At the r2SCAN meta-GGA level, Cs substituting for Rb in Rb2VCl4Br2 in I4/mmm (1 in 8) (remark: doubtful: the cells may be in different spin or electronic states, so their differences needn't come from the stated change) shows an average DOS within approximately ±0.4 eV of the Fermi level of 0.157 states/eV per atom and a maximum local spin moment of 1.005 Bohr magnetons.